Computed values

Within B2GP-PLYP-D3(BJ)//ωB97X-D3(BJ), the gas-phase dissociative electron attachment e⁻ + In(SH)3 → In(SH)2 + SH⁻ (remark: not checked against measurements) is found to have a 0 K thermochemical threshold energy of 0.83 eV.